{"formula": "SrAg2SeTe", "sg": "P3m1", "case": "+1.5% biaxial strain in the (10-10) plane", "xc": "rev-vdW-DF2", "energy relative to the unstrained cell [meV/atom]": 2.592, "mean in-plane stress, positive in tension [GPa]": 0.997}
{"formula": "Ir3Co", "sg": "I4/mmm", "case": "-1% uniaxial strain along [001]", "xc": "DFT-PBEsol", "volume [Å³ per atom]": 13.1}
{"formula": "CrIr7", "sg": "Fm-3m", "case": "+3% biaxial strain in the (111) plane", "xc": "DFT (LDA)", "mean in-plane stress, positive in tension [GPa]": 21.33}
{"formula": "Ti3Pt2NiSi3", "sg": "P3m1", "case": "-1% uniaxial strain along [11-20]", "xc": "LAK", "remark": "doubtful", "mean electron mass [electron masses]": 2.16}